[r2SCAN] Zr diffusion along the Cu(111)/β-Si3N4(0001) coincidence interface, 9:1 heterointerface supercell, azimuthal angle 0°, misfit strain of -0.3% and -0.3% accommodated in Si3N4 (remark: this method missed its lab check; an idealized interface; may depend on the cell's width): energy of the Zr_Cu–V_Cu pair relative to the most stable Zr state there = 0.00 eV